Simulation summary

PBEsol+DMFT predicts that Ru9Rh (P-6m2) has a largest persistent d-electron local moment in the paramagnet of 0.125 μ_B, a largest instantaneous d-shell magnetic moment of 1.596 μ_B and a quasiparticle mass enhancement 1/Z of 1.179.

r²SCAN gives UAu2Si2 (I4/mmm, no. 139) an optical reflectance for 589 nm light of 51.99 %, a n at 589 nm of 3.540, a 589 nm extinction coefficient of 2.980, a n at 193 nm of 1.808 and a 193 nm extinction coefficient of 2.084.

vdW-DF2 gives Zr2PtNi3Si4 (P-4m2, no. 115) a mean atomic volume of 15.3 Å^3/atom.

PBEsol gives MgPb2ZnS4 (I-4) (at 3 GPa) a crystal density of 6.067 g/cc, a mean nearest-neighbor separation of 2.453 angstrom, a shortest bond length from Pb to its first coordination sphere of 2.820 angstrom and a longest Pb–neighbour distance in the first coordination sphere of 2.880 angstrom.

PBEsol predicts that Zr3TiO8 (P-43m, no. 215) (biaxially strained by +2.4% in the (001) plane) (remark: doubtful) has a me* of 2.45 m_0.

AM05 gives Nb6Pd7 (R-3m, no. 166) a N(E) within ~0.4 eV of EF of 1.071 states/eV per atom.

mTASK gives alpha-O (at p = 4.5 GPa) a largest atomic spin magnetic moment of 0.849 μ_B.

PBEsol+D3(BJ) predicts that Rb2Cu2STe (Amm2) (remark: doubtful) has a harmonic average of the effective mass of holes over crystal directions of 0.635 m_0.

LDA gives HfMnAg (I4mm, no. 107) a ΔEf of 0.16 eV atom⁻¹.

PET-OMat-S (machine-learned potential) predicts that Ta4MoIr3 (I4/mmm, no. 139) has a ΔEf of -0.37 eV atom⁻¹.

HISS predicts that La4GeSi3 (Pmm2) (-1.5% biaxial strain in the (001) plane) has a computed energy band gap of 0.00 eV.

r2SCAN+rVV10+SOC gives C3HClTe3 (P21/c, no. 14) (at p = 4 GPa) a computed energy band gap of 0.70 eV.

r²SCAN gives Zn4S2SeTe (Pm, no. 6) a me* of 0.18 m_0.

r2SCAN+rVV10 gives LaTiAl2O6 (P4/mmm) (remark: doubtful: it includes the strain energy of another functional's geometry) a ΔEf of -3.20 eV atom⁻¹.

r2SCAN0 gives Be2HgZn2Te5 (I-4m2, no. 119) a computed energy band gap of 2.95 eV.

HSEsol predicts that COS (R3m, no. 160) (at p = 1 GPa) has a computed lowest direct bandgap of 6.150 eV.

SG4 gives Li2CdSiSe2Te2 (Fmm2) a ΔEf of -0.58 eV atom⁻¹.

r2SCAN+SOC gives UAl2 (Fd-3m, no. 227) (+2.4% axial strain in the [001] direction) a net spin moment of 0.91 μB per atom.

HSE06 predicts that Cd3Hg2S4Se (I-4m2) has a ΔEf of -0.55 eV atom⁻¹.

PBEsol predicts that Sn2BiScSe2S3 (Cm, no. 8) (biaxially strained by +2.4% in the (001) plane) has a mean atomic volume of 26.4 Å^3/atom.

MACE-MPA-0 (machine-learned potential) predicts that Ag9Zn2 (C2/m, no. 12) has a mean atomic volume of 17.4 Å^3/atom.

rev-vdW-DF2 gives W3CrO12 (Cm, no. 8) (biaxially strained by +3% in the (001) plane) a computed energy band gap of 1.34 eV.

PBEsol gives HgSe (P3221, no. 154) (remark: doubtful: two programs disagree under PBEsol) a me* of 1.15 m_0. As measured, HgSe (zinc blende, F-43m) has an electron mass of 0.03 m_e.

optB88-vdW predicts that Sr2SnGeO6 (C2/m, no. 12) has a computed energy band gap of 1.03 eV.

HSE06 predicts that V5C3P2 (R-3m, no. 166) (at the lattice parameters of Ti5C3P2) has a N(E) within ~0.2 eV of EF of 0.454 states/eV per atom.

non-SCC DFTB+LJ (tight binding) gives C8H4N2 (P21/c) (at 3 GPa) a computed energy band gap of 3.90 eV.

rVV10 predicts that C6Al2Cl10N2S4 (P-1) (at 0.5 GPa) has a harmonic average of the effective mass of holes over crystal directions of 2.644 m_0.

optB88-vdW+SOC predicts that CeGa (Cmcm, no. 63) has a N(E) within ~0.2 eV of EF of 3.246 states/eV per atom, a largest atomic spin magnetic moment of 0.735 μ_B and a magnitude of the largest atomic orbital magnetic moment of 0.455 μ_B.

r²SCAN predicts that Sr2Mg2SiGe (Pmma, no. 51) has a mean atomic volume of 26.0 Å^3/atom.

r2SCAN+D3(BJ) predicts that TaSn3S4Te4 (Pm, no. 6) has a N(E) within ~0.4 eV of EF of 0.283 states/eV per atom.

HSE06 gives C4H7BrINO2 (Cc, no. 9) a computed lowest direct bandgap of 3.724 eV and a harmonic average of the effective mass of holes over crystal directions of 4.078 m_0.

PBEsol predicts that TaNiGa (F-43m) (remark: doubtful: the gap is so narrow that the bands may be inverted) has a me* of 0.22 m_0.